With r2SCAN+rVV10, we obtain for one Sc atom on free-standing monolayer h-BN with a Stone-Wales defect (remark: this method missed its lab check) a binding energy (at its deepest site, against the free atom, positive if bound) of 5.00 eV, an energy relative to bulk Sc (at its deepest site) of -0.80 eV and an energy relative to an adatom on the pristine sheet (at its deepest site) of -4.35 eV.